Relaxed structures from a DFT study of the gas-phase oxidative addition Rh(C2H4)2(acac) + CH4 → RhH(C2H4)2(acac)(CH3); acac: acetylacetonate

They can include metastable forms and fragments. Learned potentials proposed many of the starting structures.

A free molecule (10 C, 19 H, 2 O and 1 Rh atoms, singlet), relaxed in ωB97X-D3(BJ):
32
pbc="F F F"
Rh 1.054 0.25 0.338
C 2.701 0.263 1.736
H 3.05 1.288 1.882
H 3.467 -0.444 1.407
C 1.546 -0.188 2.36
H 0.946 0.481 2.983
H 1.371 -1.256 2.516
C 1.05 -2.159 -0.302
H 0.082 -2.158 -0.811
H 1.101 -2.688 0.654
C 2.15 -1.633 -0.883
H 2.108 -1.191 -1.882
H 3.139 -1.729 -0.427
C 0.565 2.133 0.879
H 1.292 2.604 1.559
H 0.475 2.751 -0.028
H -0.415 2.078 1.382
C -1.348 0.885 -3.222
H -2.405 0.73 -3.473
H -1.093 1.948 -3.358
H -0.716 0.308 -3.914
C -1.02 0.485 -1.799
O 0.208 0.606 -1.499
C -2.059 0.032 -0.969
H -3.057 0.005 -1.406
C -1.94 -0.372 0.381
C -3.193 -0.797 1.119
H -3.035 -1.796 1.552
H -4.084 -0.81 0.477
H -3.362 -0.102 1.957
O -0.877 -0.417 1.056
H 2.302 0.895 -0.265
